Calculated properties

Formula  Space group  System  Method  Remark  Result
Ru3Co2NiCu2  C222  -  DFT (PBEsol)  -  near-Fermi-level density of states (DOS, window half-width ≈ 0.4 eV) 1.340 states/eV per atom; DOS spin polarization near EF -14.16 %; maximum local spin moment 1.002 μ_B
PdAu3Ag5Sn3  P3m1  In_{Pd}, 1 of 4 replaced  HISS  -  near-Fermi-level density of states (DOS, window half-width ≈ 0.4 eV) 0.279 states/eV per atom
Ti4H3F5  P-43m  -  SevenNet-0 (machine-learned potential)  -  V/N 9.3 A^3/atom
Ni5Ge  Cmmm  -  v2-sregTM  -  computed E_gap 0.00 eV
AgPd5Al  P1  -  r2SCAN-L  -  computed E_gap 0.00 eV
HfWTi2O8  Cmmm  (100) surface, 9.9 Å film  DFT (r2SCAN)  -  computed E_gap 0.00 eV
V2MnPd8  C2/m  -  hybrid DFT (HSE06)  doubtful: it includes the strain energy of another functional's geometry  formation energy -0.47 eV per atom
La4YSn3  I4/mcm  -  PET-OMAD-S (machine-learned potential)  -  formation energy -0.74 eV per atom
(010)-oriented SrNiF4 surface  Cmc21  21.5 Å slab  DFT (r2SCAN)  not the ground state  maximum local spin moment 1.758 μ_B
(11-20)-oriented Sr2IrZn surface  R3m  6.5 Å slab  DFT (PBEsol)  -  workfunction 3.00 eV
(001)-oriented Sc2Ge surface  P4/nmm  14.8 Å slab  DFT-LDA  -  workfunction 3.33 eV
2H beta-GaSe  -  B_{Ga}, 1 of 16 replaced  rVV10  -  substitution energy E_sub 1.76 eV